DFT results

According to HSE06 with spin-orbit coupling, Bi₂LiNaSe₂Te₂ (R3̄m) has a calculated band gap E_g of 0.83 eV.
At the r²SCAN+rVV10 level, BeTeZr (Cmcm) shows a calculated band gap E_g of 0.00 eV.